DFT (r2SCAN) predicts that LaRuP (space group P213, cubic) has a ratio of absorption cross-section to particle volume for a small sphere suspended in water at wavelengths of 400 to 700 nm of 16 μm²/μm³ and a ratio of absorption cross-section to particle volume for a small sphere suspended in water at wavelengths of 700 to 1350 nm of 3.3 μm²/μm³.
DFT (r2SCAN) predicts that Sr3Au4 (space group Immm, orthorhombic) has a ratio of absorption cross-section to particle volume for a small sphere suspended in water at wavelengths of 400 to 700 nm of 25 μm²/μm³ and a ratio of absorption cross-section to particle volume for a small sphere suspended in water at wavelengths of 700 to 1350 nm of 11 μm²/μm³.
DFT (r2SCAN) gives Hf3PtAu2Zn3 (space group P-62m) a ratio of absorption cross-section to particle volume for a small sphere suspended in water at wavelengths of 400 to 700 nm of 16 μm²/μm³ and a ratio of absorption cross-section to particle volume for a small sphere suspended in water at wavelengths of 700 to 1350 nm of 5.7 μm²/μm³.
DFT (r2SCAN) predicts that La3Rh2Zn2Si4 (space group Immm, orthorhombic) has a ratio of absorption cross-section to particle volume for a small sphere suspended in water at wavelengths of 400 to 700 nm of 15 μm²/μm³ and a ratio of absorption cross-section to particle volume for a small sphere suspended in water at wavelengths of 700 to 1350 nm of 6.3 μm²/μm³.